At the r2SCAN-L level, hexagonal WCoAs2 in #194 shows an average DOS within approximately ±0.2 eV of the Fermi level of 0.533 states/eV per atom.

According to r2SCAN meta-GGA, orthorhombic HfLiScSe4 in #74 has a D_calc of 5.356 g cm⁻³, a mean nearest-neighbour distance of 2.564 Å, a lattice parameter a of 7.780 Å, a b-axis lattice constant of 7.861 Å, a cell parameter along the c axis of 11.08 Å and a ⟨d⟩ from the Li site to its 4 NNs of 2.523 Å.

According to PET-MAD-S 1.6 (machine-learned potential), ZnTiF6 in Fm-3m (at 12 GPa) has a cell volume per atom of 13.2 A^3/atom.

At the r2SCAN meta-GGA level, tetragonal Al2ZnGeO6 in #123 shows a D_calc of 4.621 g cm⁻³, a mean nearest-neighbour distance of 1.954 Å, a lattice parameter a of 3.666 Å, a cell parameter along the c axis of 7.700 Å and a ⟨d⟩ from the Al site to its 12 NNs of 2.654 Å.

At the r2SCAN+D4 level, trigonal Al2In4N3As3 in #156 shows an average DOS within approximately ±0.4 eV of the Fermi level of 0.100 states/eV per atom.

According to r2SCAN+SOC, tetragonal GaMgCo2Ir2Ti2 in #115 has a net magnetic moment μ of 0.14 μB/atom.

According to WC, Ta4Mo in R-3m has a cell volume per atom of 17.2 A^3/atom.

At the EAM (force field) level, tetragonal Cu2MoZr5 in #139 (remark: doubtful: it relaxed to a cell whose proportions differ from the given one's by over 8%; without LO-TO splitting) shows a highest optical phonon frequency at Γ of 233 cm⁻¹.